Calculated properties

formula & case & method & H–C bond length at the defect [Å] & O–C bond length at the defect [Å] \\
\hline
4H-SiC & hydrogen–oxygen complex (H_i–O_i), 4H polytype, charge state +1, point group Cs & RPBE at r²SCAN's lattice & 1.100 & 1.421 \\